interstitial C near the SiO₂/4H-SiC interfaces on both polar faces (4.5 Å into the amorphous SiO2 from interface 2, the C face, (000-1), of 4H-SiC against SiO2, bonded to 1 O + 1 Si at charge +2, bonded to 1 O + 2 Si at charge -2) was studied in HISS (remark: one site in one model; includes a wider rearrangement of the stack; its rebonding leaves an atom further out short of a bond; involves a charge that breaks a bond of the interface's own; not converged with the cell's size; the same calculation in HSE06 missed its lab check), where its U_eff = E(q+1) + E(q−1) − 2E(q) at q = 0 equals 2.59 eV and its U_eff = E(q+1) + E(q−1) − 2E(q) at q = -1 equals 1.21 eV.